DFT results

Calculations on SnSTe (space group C2/m) with r²SCAN+rVV10 yield a V/N of 28.8 Å³/atom. Calculations on CdZnSe2 (space group P3m1) with DFT (r2SCAN) yield a frequency of the lowest Γ-point optical mode (negative values denote imaginary frequencies) of 23.33 cm⁻¹, an average κ_L at 300 K of 4.449 W m-1 K-1, a lattice thermal conductivity perpendicular to the c axis at 300 K of 5.000 W m-1 K-1 and a direction-averaged lattice contribution to the thermal conductivity at 300 K with every element isotopically pure of 4.561 W m-1 K-1.